Calculated properties

Task: estimate the ωB97X-D3(BJ) result for gaseous ZrCl3(StBu)⁻ (doublet, anion of: (tert-butanethiolato)trichlorozirconium).
Answer: largest Cl–Zr–S bond angle 112 deg